Computed values

Compound, Space group, Functional, Result
Cs2PbC14Bi6, Pm, r2SCAN+rVV10, density 5.89 g/cc; E_coh per atom 5.62 eV atom⁻¹; density of states at the Fermi level 0.125 per eV per atom
monoclinic In₃O₂Ti₉, C2/m, DFT-r2SCAN, density 6.12 g/cc; decomposition energy (negative if stable) 38 meV per atom; E_coh per atom 4.90 eV atom⁻¹; density of states at the Fermi level 0.45 per eV per atom
tetragonal beryllium chromate, I4̄, r2SCAN+rVV10, density 2.55 g/cc; decomposition energy (negative if stable) 23 meV per atom; E_coh per atom 5.29 eV atom⁻¹
LaNb2O6, C2/m, DFT-r2SCAN, density 5.45 g/cc; decomposition energy (negative if stable) 70 meV per atom; E_coh per atom 6.90 eV atom⁻¹; density of states at the Fermi level 0.08 per eV per atom